Simulation summary

We ran LDA on ZrMo2 [Fd-3m] (on the lattice of ZrCo2) and found that its lowest ω_opt(Γ) (< 0 if imaginary) is 118.1 cm-1.